AlB2-type HfB2 (P6/mmm), +1.6% biaxial strain in the (0001) plane; MACE-MPA-0 (machine-learned potential) (remark: without LO-TO splitting); highest-frequency Γ mode without LO–TO splitting: 685 cm^-1